First-principles data

Q: What does HSE06 give for LiHg2TlS4 [I-42m]?
A: The calculated energy gap is 1.34 eV.